{"formula": "clean Ru(0001) vs. AlN(0001) with 75% of the surface Al atoms terminated by NH2 and 25% by NH3", "case": "initial uptake of tris(acetylacetonato)ruthenium with no inhibitor, partial pressure of the precursor: 10 Pa", "xc": "transition-state theory on rev-vdW-DF2//r2SCAN+rVV10 (no better than guessing on published processes)", "remark": "this method missed its lab check on sticking probabilities; first steps on ideal surfaces, not a film's selectivity; this approach missed its lab check on selectivity; uptake on AlN may be too high; uptake on Ru(0001) may be too high", "lg of the substrate-to-substrate uptake rate ratio, Ru(0001) divided by AlN, T = 150 °C": 15.5, "lg of the substrate-to-substrate uptake rate ratio, Ru(0001) divided by AlN, T = 250 °C": 14.2, "lg of the substrate-to-substrate uptake rate ratio, Ru(0001) divided by AlN, T = 350 °C": 13.3}